{"compound": "monoclinic MoReS₄", "space_group": "C2/m", "system": "atomically thin sheet, 2 layers", "method": "rev-vdW-DF2", "cleavage energy Ecl [J m⁻²]": 0.4}
{"compound": "monoclinic ordered Hf₀.₅Ti₀.₅S₂", "space_group": "C2/m", "system": "atomically thin sheet, 2 layers", "method": "rVV10", "cleavage energy Ecl [J m⁻²]": 0.4}
{"compound": "monoclinic AgBrCl", "space_group": "Cm", "system": "atomically thin sheet, 3 layers", "method": "rVV10", "cleavage energy Ecl [J m⁻²]": 0.4}
{"compound": "orthorhombic Si₂Se", "space_group": "Cmcm", "system": "atomically thin sheet, 3 layers", "method": "r2SCAN+rVV10", "cleavage energy Ecl [J m⁻²]": 0.3}
{"compound": "Hf3PtSe8", "space_group": "C2/m", "system": "sheet, 1 layer", "method": "PET-OMAD-S+D3(BJ) (machine-learned potential)", "cleavage energy Ecl [J m⁻²]": 0.7}
{"compound": "monoclinic Ga₂Se₃", "space_group": "C2/m", "system": "atomically thin sheet, 1 layer", "method": "rVV10", "cleavage energy Ecl [J m⁻²]": 0.3}
{"compound": "Bi3InSb2Te9", "space_group": "Cm", "system": "sheet, 2 layers", "method": "SevenNet-0+D3(BJ) (machine-learned potential)", "cleavage energy Ecl [J m⁻²]": 0.4}
{"compound": "Sn2Se3Te", "space_group": "Pm", "system": "sheet, 2 layers", "method": "HSE06+D3", "cleavage energy Ecl [J m⁻²]": 0.2}
{"compound": "Bi2SSe2", "space_group": "R3m", "system": "sheet, 3 layers", "method": "rVV10", "cleavage energy Ecl [J m⁻²]": 0.4}
{"compound": "monoclinic NbMn₂S₆", "space_group": "C2/m", "system": "atomically thin sheet, 2 layers", "method": "r2SCAN+D3(BJ)", "cleavage energy Ecl [J m⁻²]": 0.4}
{"compound": "monoclinic ordered Hf₀.₅Zr₀.₅S₀.₅Se₁.₅", "space_group": "Cm", "system": "atomically thin sheet, 1 layer", "method": "PET-OMat-S+D3(BJ) (machine-learned potential)", "cleavage energy Ecl [J m⁻²]": 0.4}
{"compound": "monoclinic HfZrTaS₆", "space_group": "Cm", "system": "atomically thin sheet, 2 layers", "method": "rev-vdW-DF2", "cleavage energy Ecl [J m⁻²]": 0.4}
{"compound": "rhombohedral Sn₃S₄Se₂", "space_group": "R3", "system": "atomically thin sheet, 3 layers", "method": "DFT-LDA", "cleavage energy Ecl [J m⁻²]": 0.3}
{"compound": "monoclinic LiScI₄", "space_group": "C2/m", "system": "atomically thin sheet, 4 layers", "method": "DFT-LDA", "cleavage energy Ecl [J m⁻²]": 0.2}
{"compound": "GaAlSeS", "space_group": "P-3m1", "system": "sheet, 1 layer", "method": "rVV10", "cleavage energy Ecl [J m⁻²]": 0.3}
{"compound": "monoclinic VMoNbS₆", "space_group": "Cm", "system": "atomically thin sheet, 2 layers", "method": "r2SCAN+D3(BJ)", "cleavage energy Ecl [J m⁻²]": 0.5}
{"compound": "monoclinic WSTe", "space_group": "Pm", "system": "atomically thin sheet, 1 layer", "method": "PET-OMat-S+D3(BJ) (machine-learned potential)", "cleavage energy Ecl [J m⁻²]": 0.6}
{"compound": "monoclinic Sb₂STe₂", "space_group": "Pm", "system": "atomically thin sheet, 2 layers", "method": "rVV10", "cleavage energy Ecl [J m⁻²]": 0.4}
{"compound": "monoclinic Bi₂OS₂", "space_group": "C2/m", "system": "atomically thin sheet, 2 layers", "method": "SevenNet-l3i5+D3(BJ) (machine-learned potential)", "cleavage energy Ecl [J m⁻²]": 0.6}
{"compound": "YHBrI", "space_group": "P63mc", "system": "sheet, 1 layer", "method": "r2SCAN+D3(BJ)", "cleavage energy Ecl [J m⁻²]": 0.2}
{"compound": "orthorhombic HfSnS₄", "space_group": "Pmc2₁", "system": "atomically thin sheet, 2 layers", "method": "HSE06+D3", "cleavage energy Ecl [J m⁻²]": 0.2}
{"compound": "monoclinic SbSeO", "space_group": "C2", "system": "atomically thin sheet, 3 layers", "method": "r2SCAN+D3(BJ)", "cleavage energy Ecl [J m⁻²]": 0.4}
{"compound": "Ga4Se3S", "space_group": "Cm", "system": "sheet, 2 layers", "method": "DFT-LDA", "cleavage energy Ecl [J m⁻²]": 0.2}
{"compound": "WMoS3Se", "space_group": "Pmn21", "system": "sheet, 1 layer", "method": "r2SCAN+D3(BJ)", "cleavage energy Ecl [J m⁻²]": 0.5}